Calculated properties

When a trivalent germanium defect (bonded to two Ge and one O) capped with H near the (001) Ge/Al₂O₃ interface (0.8 Å deep in Ge, interface 1, top Al₂O₃/Ge(001) interface) is calculated with DFT-HSE06 (remark: one site in one model; a lower structure may be missing; not checked against measurements), the binding energy (positive if bound) relative to interstitial H 6.8 Å into the Ge (Fermi level at the VBM of Ge) is 2.07 eV, the binding energy (positive if bound) relative to interstitial H 6.8 Å into the Ge (Fermi level at mid-gap of Ge) is 2.17 eV and the binding energy (positive if bound) relative to interstitial H 6.8 Å into the Ge (Fermi level at the CBM of Ge) is 1.54 eV.